Simulation summary

At the DFT (r2SCAN) level, Be2CuInTe4 in I-42m shows a calculated smallest direct gap of 1.546 eV. At the r²SCAN0+SOC level, La2Mo4O15 in P21/c (+1% biaxial strain in the (001) plane, other dimensions held) shows a calculated smallest direct gap of 5.746 eV. According to hybrid DFT (HSE06), MgBe4SSe4 in R3m (+3% biaxial strain in the (10-10) plane) has a calculated smallest direct gap of 3.381 eV. According to HSE06+D3, RbTaI6 in C2/m has a calculated smallest direct gap of 1.810 eV. According to hybrid DFT (HSE06), CsCu2P in I41/amd has a calculated smallest direct gap of 2.104 eV. At the hybrid DFT (HSE06) level, Na5InF8 in I-4 shows a calculated smallest direct gap of 6.843 eV and a structural energy difference relative to the R-3m form of 39.11 meV atom⁻¹. At the DFT (r2SCAN) level, beta-Zn2V2O7 in C2/m (+3.6% shear strain between [010] and [100]) shows a calculated smallest direct gap of 2.507 eV. According to M11-L, Al3GaP4S12Se4 in P1 has a calculated smallest direct gap of 2.390 eV.